## interstitial Ca atom in borosilicate glass with a B:Si ratio of 4:15, E_F at midgap
PBEsol on r²SCAN geometries results
remark: not checked against measurements; the glass is a bond-switching model
preferred charge state: 2 e

## Na_i in amorphous HfAl2O5, E_F at midgap
r²SCAN results
remark: not checked against measurements; a learned potential made the glass
preferred charge state: 1 e

## Sc_i in amorphous Si2N2O, E_F at midgap
r²SCAN results
remark: not checked against measurements; a learned potential made the glass; the guest binds to a flaw of the glass in some cells
preferred charge state: 1 e

## Rh_i in amorphous Ge2As3Se5, E_F at midgap
PBEsol on r²SCAN geometries results
remark: not checked against measurements; a learned potential made the glass; no lower charge was tried; the guest binds to a flaw of the glass in some cells
preferred charge state: -1 e

## interstitial metal atom, Hf, in a-SiN:H with hydrogen concentration of 20 at.%, E_F at midgap
DD-PBE0 on r²SCAN geometries results
remark: not checked against measurements; the glass is a bond-switching model; no lower charge was tried
preferred charge state: 0.00 e

## Rh_i in amorphous Zr2Al2O7, E_F at midgap
HSE06 on r²SCAN geometries results
remark: not checked against measurements; a learned potential made the glass
preferred charge state: 1 e

## Si in Fd-3m, Tl_Si at the perfect screw dislocation, Burgers vector 1/2⟨110⟩, line along ⟨110⟩, core structure: glide set, reconstructed with a double period, one defect per 15.4 Å of line
HSE06 on r²SCAN geometries results
remark: not checked against measurements
ground-state charge of the core-segregated defect with E_F at the middle of the band gap: -1 e
stable q (bulk site, E_F − E_V = E_g/2): -1 e
core-site defect level (0/-1) above bulk E_v: 0.53 eV
bulk defect level (0/-1) above E_v: 0.20 eV